We ran DFT-r2SCAN on AlIn$_3$PNSb$_2$ in Pm (remark: doubtful: the cell and its end members may not have kept one structure) and found that its enthalpy of mixing ΔH$_{mix}$ from the Pm end members In$_3$AlP$_2$Sb$_2$ and In$_3$AlN$_2$Sb$_2$ is 64.33 meV atom⁻¹.